Zn7SSe6 (Imm2, orthorhombic) was studied in PBEsol+D3, where its mh* (harmonic average over directions) equals 0.261 m_0. Within GFN1-xTB (tight binding), ordered Ge0.2Si0.8 (R3m, rhombohedral) (remark: doubtful: the gap is so narrow that the bands may be inverted) is found to have a mh* (harmonic average over directions) of 0.293 m_0. CaB2SnO6 (R-3) (at 16 GPa) was studied in AM05, where its mh* (harmonic average over directions) equals 2.529 m_0. Sr2HfZrO6 (Amm2, orthorhombic) was studied in AM05 (remark: doubtful), where its mh* (harmonic average over directions) equals 1.336 m_0. Within PBE, Al3PAsSb (P3m1) is found to have a mh* (harmonic average over directions) of 0.252 m_0. NaLiCu2S2 (Immm) was studied in PBEsol (remark: doubtful), where its mh* (harmonic average over directions) equals 1.095 m_0. Within GFN1-xTB (tight binding), ordered Hf0.25Ti0.75O2 (Cm, monoclinic) (remark: doubtful) is found to have a mh* (harmonic average over directions) of 3.271 m_0. SnGe4SeTe4 (Cm, monoclinic) (+2% biaxial strain in the (010) plane, other dimensions held) was studied in PBEsol (remark: doubtful: the gap is so narrow that the bands may be inverted), where its mh* (harmonic average over directions) equals 0.113 m_0. SnGe2SiO8 (Pm) was studied in rSCAN, where its mh* (harmonic average over directions) equals 1.383 m_0. K2TaNbO6 (P4mm, tetragonal) (+1.5% uniaxial strain along [100], other dimensions held) was studied in optB88-vdW, where its mh* (harmonic average over directions) equals 1.520 m_0. CdHg5Se6 (P1) was studied in PBEsol, where its mh* (harmonic average over directions) equals 0.974 m_0. Within PBE+D3(BJ), LiAgF2 (R-3m, rhombohedral) (-3% uniaxial strain along [1-100], other dimensions held) (remark: doubtful) is found to have a mh* (harmonic average over directions) of 1.099 m_0.